1. α-cristobalite SiO2(101) with 4.9 single Si-OH groups per nm², reaction O-Hf(NEt2)3* → O-HfH(NEt2)2* + EtN=CHMe (β-hydride elimination; following O-H* + Hf(NEt2)4 → O-Hf(NEt2)3* + HNEt2; the grafted Hf is bonded to one O and one OH of the surface), 1.63 nm² supercell: r²SCAN+rVV10 q_Bader of the reacting Hf atom at the TS 2.45 e, q_Bader of the reacting N atom at the TS -1.27 e, q_Bader of the reacting C atom at the TS 0.02 e, q_Bader of the reacting H atom at the TS 0.32 e
2. glassy HfSiO4, reaction Hf-O + H2O → Hf-OH + H-O of one molecule with one Hf-O bond, avg. over 3 typical bond sites: r²SCAN on r²SCAN+rVV10 geometries (remark: barely checked against measurements; a learned potential made the glass; probably about 0.2 eV too low, to judge by coupled cluster on molecules; the search is unsure in glasses with a metal; many such bonds gave no path; at some sites the attacked bond doesn't fully break) reaction barrier measured from the free molecule and the empty glass 0.52 eV
3. amorphous InGaZnO4 with a low mass density of 5.53 g cm⁻³, O atom (bonded to 3 In and 1 Ga at 2.00 to 2.26 Å), no defects, quench #3: HSE06 on r²SCAN geometries (remark: such values missed their lab check; a learned potential made the glass) oxygen-17 quadrupolar coupling C_Q -2.70 MHz
4. gas-phase reaction Te(NMe2)2 → Te(NMe2) + NMe2: a collision-limit estimate on r²SCAN-D4//PBE0-D3(BJ) (remark: not checked against measurements) log10(k∞,max/s⁻¹) at 200 °C 3.7, log10(k∞,max/s⁻¹) at 300 °C 6.5, log10(k∞,max/s⁻¹) at 400 °C 8.5
5. WSi2 (I4/mmm), Ni on Si's site, rich limits set by the pure elements or spontaneous vacancies, ignoring other compounds: r2SCAN (remark: not checked against measurements; may not be converged with the cell's size) defect formation energy of dissolved Ni, W-rich chemical potentials, bulk Ni reference 0.73 eV, defect formation energy of dissolved Ni, Si-rich chemical potentials, bulk Ni reference 1.20 eV
6. the reaction hfac* + CH3CH2OH* → Hhfac* + CH3CH2O* on Ir(111), Hhfac: hexafluoroacetylacetone (enol), hfac: hexafluoroacetylacetonate: harmonic transition-state theory on optB88-vdW//rev-vdW-DF2 (remark: the same calculation in rev-vdW-DF2 missed its lab check on barriers) lg(k_rev/s⁻¹) at 300 °C, site-normalised, unit coverages 13.1
7. monoclinic HfO2(010) between TiN(001) electrodes, Hf atom (bonded to 6 O at 1.99 to 2.26 Å and 1 N at 2.69 Å; 2.7 Å into the monoclinic HfO2(010) from the electrode's outer plane) in a stack: PBEsol ΔSCF on r²SCAN geometries (remark: atoms' shifts narrowly missed their lab check; one small model of the interface; the stack has a lower, rebuilt form; a final state screened by an electron from the metal, up to 1 eV under the poorly screened one; the oxide's binding energies are probably too high) offset of the solid's Fermi-referenced Hf 4f binding energy from the vacuum-referenced Hf 4f ionization energy of gaseous HfF4 -8.25 eV
8. H2O adsorbed on CH3-terminated Si(111), with one CH3 on each top Si atom, molecular adsorption, coverage 0.87 nm⁻²: RPA+rSE@PBEsol//r²SCAN+rVV10 (remark: not checked against measurements) adsorption energy (negative if bound) -0.11 eV
9. SiBr2I adsorbed on the TiSi2 (131) facet terminated by silicon and titanium (C54 structure, a axis shortest, c axis longest): rev-vdW-DF2 (remark: some starts fell apart, so it may be short-lived) q_Bader(ads) -0.78 e, work-function difference between the surface with and without the adsorbate, one adsorbate per 1.11 nm² 0.45 eV, upper end of the adsorbate's harmonic vibrational spectrum 395 cm^-1
10. hydroxyl-terminated α-Al2O3(0001) at a bridging OH coverage of 15.3 nm⁻², Al atom (bonded to 3 Cl, and to O of the surface) of intact adsorbed AlCl3, θ = 0.73 nm⁻²: r²SCAN on r²SCAN+rVV10 geometries Al Bader charge (ground state) 2.41 e, final-state partial charge on Al from Bader analysis, including the charge of the core hole 2.65 e, gain in QTAIM electron population of the adsorbate due to the core hole (exaggerates the charge transfer) 0.19
11. amorphous In-Ga-Zn oxide (In:Ga:Zn = 1:2:1), Zn atom (bonded to 3 O; to 4 O without the defect; 1.56 Å from the defect) at an O vacancy (charge 0; the missing O was bonded to 1 Ga and 3 Zn; nearest metals Zn at 1.5 Å, Zn at 1.6 Å, Zn at 1.6 Å, Ga at 2.7 Å and In at 3.5 Å): HSE06 on r²SCAN geometries (remark: such values missed their lab check; a learned potential made the glass) C_Q(⁶⁷Zn) 24.5 MHz
12. Si(CH3)2 adsorbed on the Ru (0001) facet: optB88-vdW//rev-vdW-DF2 (remark: the same calculation in rev-vdW-DF2 missed its lab check) formation energy taking CH4(g), SiH4(g) and H2(g) as reference states -0.92 eV
13. C96H54 model of a-C:H at 36 at% H, one CO molecule, at the diffusion bottleneck of one model cell, within a ring of 23 carbon atoms, centred 1.57 Å from the nearest atom of the undistorted glass, with a closest contact of 2.06 Å between O and H: PBE0-D3(BJ) on r²SCAN+rVV10 geometries (remark: not checked against measurements; the glass is a bond-switching model; for the intact gas, which may also react with the glass) activation energy of permeability (peak of the lowest-barrier path across the glass, gas-phase reference) 1.64 eV, ETS − E_min for diffusion (TS: highest point of the easiest path through the glass, min: lowest-energy site) 1.43 eV
14. atomic hydrogen adsorbed on the Rh(111) surface at a cyclopentadienyl precoverage of 1.9 nm⁻², supercell area of 1.57 nm²: rev-vdW-DF2 (remark: this method missed its lab check on clean surfaces; the clean surface's cell may differ in width) weakening of adsorption relative to the clean surface (positive if weaker) 0.02 eV
15. Cu adatom on fcc Cu(210), unreconstructed surface: PBEsol (remark: not checked against measurements; this ideal face wouldn't be stable in equilibrium) ΔEf (bulk reference) 0.01 eV
16. OH-terminated amorphous HfO2 (6.7 OH nm⁻²), p-toluidine adsorbed, surface cell area 1.19 nm²: transition-state theory on rev-vdW-DF2//r²SCAN+rVV10 (remark: not checked against measurements; one patch of a glass that a learned potential made) kB T² d ln k_des/dT for molecular desorption at 250 °C 1.18 eV, lg(k_des/s⁻¹), molecular desorption, T = 150 °C 4.8, lg(k_des/s⁻¹), molecular desorption, T = 250 °C 7.5, lg(k_des/s⁻¹), molecular desorption, T = 350 °C 9.3, lg(k_des/s⁻¹), molecular desorption, T = 450 °C 10.6